According to PBEsol (partly with r2SCAN force constants) + T-matrix and Boltzmann transport, Au on C's site in C [Fd-3m] (neutral, 3 unpaired electrons, 1e20 defects/cm³) (remark: the same calculation in r2SCAN missed its lab check; leaves out scattering by the defect's spin or reorientation; from a small supercell, whose images affect the defect strongly) has a κ<sub>L</sub> at 200 K of 493 W/mK, a κ<sub>L</sub> at 400 K of 447 W/mK and a κ<sub>L</sub> at 600 K of 402 W/mK.
At the HSE06 hybrid DFT level, N<sub>2</sub>_S defect in free-standing single-layer 2H-MoS<sub>2</sub> (remark: the same atoms are lower as another defect; a lower bound, as the guest's own compounds aren't counted; not checked against measurements) shows an E<sub>f</sub> (q = 0, Mo-rich, μ_N from N<sub>2</sub> gas) of 2.24 eV and an E<sub>f</sub> (q = 0, S-rich, μ_N from N<sub>2</sub> gas) of 3.70 eV.
According to transition-state theory on rev-vdW-DF2//r2SCAN+rVV10, the etch step (*Ge)2GeCl2 + Cl(g) → (*Ge)GeCl3 + *Ge• (Cl• breaking the Ge-Ge back bond; once the site has reacted with 1 Cl2) on Ge(100)-(2×1), with one Cl on each dimer atom (1.28 nm² cell) (remark: r2SCAN+rVV10 missed its lab check on barriers; includes the strain of a crowded layer; semilocal DFT tends to lower or remove radicals' barriers; the path was followed in a higher electronic state) has a log10(k/s⁻¹) from the adsorbed state at 25 °C of 10.2, a log10(k/s⁻¹) from the adsorbed state at 250 °C of 10.8 and a log10(k/s⁻¹) from the adsorbed state at 600 °C of 11.1.
At the r2SCAN+rVV10//rev-vdW-DF2 level, breakdown of CHNH<sub>2</sub> already adsorbed on iridium (111) into NH<sub>2</sub>* and CH* (remark: the same calculation in rev-vdW-DF2 missed its lab check) shows an activation energy (E<sub>a</sub>) relative to the adsorbed reactant state of 1.14 eV.